## the reaction Hf(N(CH3)2)2(NH3)(Cp)* → Hf(N(CH3)2)(NH3)(Cp)* + N(CH3)2* on Hf/N-terminated HfN(100)
rev-vdW-DF2 results
remark: the barrier may be too low, as DFT didn't follow the whole path
Hf-N separation at the saddle point for the dissociating bond: 3.37 angstrom
rigid-slab imaginary frequency at the first-order saddle point, given as a positive number: 49 cm⁻¹
q$_{ads}$(TS), net Bader charge: -0.78 e
ZPE correction to the forward barrier: -0.04 eV